formula	case	method	remark	result
benzene adsorbed on bare β-Mo2N(001)	associative (non-dissociative) adsorption at 0.69 nm⁻²	rev-vdW-DF2	the surface is metastable, as it has a lower form	shortest bond from adsorbate C to surface Mo 2.25 Å
C6H6/Mo(321) adsorption system	-	rev-vdW-DF2	-	shortest bond from adsorbate C to surface Mo 2.22 Å; longest C-C bond length within the adsorbate 1.49 Å